First-principles data

When TaNbGaB [Cm, No. 8] is calculated with optB88-vdW (remark: doubtful: it includes the strain energy of another functional's geometry), the energy of mixing from Ta2GaB and Nb2GaB in the R3m structure is -0.483 meV/atom.